DFT results

* (11-20) GeSiCSn surface (P3m1), thickness t = 7.5 Å: PBE+rVV10L (remark: doubtful: it includes the strain energy of another functional's geometry) surface energy σ 0.94 J/m^2